Computed values

With r²SCAN+rVV10, we obtain for NbCoCu4 (space group F-43m) (remark: doubtful: a missing or small moment may come from starting with too little spin, or none) a cell volume per atom of 12.1 Å³ per atom.
Calculations on Eu₂SiN₂O₂ (space group P3̄m1, trigonal) (on the lattice of Eu2CN2O2) with DFT (PBEsol) yield a magnetization M of 1.71 μB/atom.